Simulation summary

Formula, Space group, Case, Functional, Remark, Substitution energy [eV]
cubic NbNi5, "F-43m, cubic", "vanadium at the Nb position, 1 in 4", SG4, -, 1.12
rhombohedral Sc4Ru2GaSn, "R-3m, rhombohedral", "Al at the Ga position, 1 in 4", DFT-PBEsol, -, 0.32
orthorhombic Ba5SnGe2, "Fmmm, orthorhombic", "Rb at the Ba position (14-fold site), 1 in 20", PET-MAD-S 1.6 (machine-learned potential), -, 0.73
L12 TaCo3, Pm-3m, "Na substituting for Ta, 1 in 8", optB88-vdW, doubtful: it includes the strain energy of another functional's geometry, 4.77
hexagonal SrRh6As4, "P-6m2, hexagonal", "Sn at the As position (9-fold site), 1 in 12", SevenNet-0 (machine-learned potential), -, 0.06
cubic PdAgTl2Cl6, "Fm-3m, cubic", "Zn at the Tl position, 1 in 8", DFT-PBEsol, -, 2.80
orthorhombic MoP2, "Cmc21, orthorhombic", "Cr at the Mo position, 1 in 12", DFT-r2SCAN, -, 0.93
hexagonal Cu3P, "P63cm, hexagonal", "Sn at the P position, 1 in 6", DFT-r2SCAN, -, 0.96
monoclinic Y6RhZn, "C2/m, monoclinic", "Ga at the Zn position, 1 in 4", DFT-PBEsol, -, -0.41
cubic Ca3AlO, "Pm-3m, cubic", "Na at the Ca position, 1 in 24", DFT-r2SCAN, doubtful, 1.21
rhombohedral Rh3S8, "R-3, rhombohedral", "P at the S position (4-fold site), 1 in 24", DFT (LDA), doubtful: it includes the strain energy of another functional's geometry, -0.87
Ca2MnI6, -, "Br at the I position in a sheet, 1 in 24", DFT-HSE06, -, -0.55